Computed values

DFT-HSE06 gives Mn5PtC2 [Immm] an average volume per atom of 12.5 Å³ per atom.
DFT-PBEsol predicts that TlAsTe2 [R3m] has an average volume per atom of 29.6 Å³ per atom.
DFT-r2SCAN predicts that MgZr2In [P4/mmm] has an average volume per atom of 21.8 Å³ per atom.
DFT-PBEsol gives RbLiZnTeS [C222_1] (remark: doubtful: it relaxed to a cell whose proportions differ from the given one's by over 8%) an average volume per atom of 25.3 Å³ per atom.
MACE-MPA-0 (machine-learned potential) predicts that CaCu3Si3GeO12 [R-3] has an average volume per atom of 9.0 Å³ per atom.
r2SCAN+SOC predicts that ScMo5 [Cmmm] has an average volume per atom of 16.2 Å³ per atom.
DFT-PBEsol predicts that Ba2HoTaO6 [Fm-3m] has an average volume per atom of 14.8 Å³ per atom.
rev-vdW-DF2 predicts that ordered PtS1.5Se0.5 [P2_1/m] has an average volume per atom of 19.1 Å³ per atom.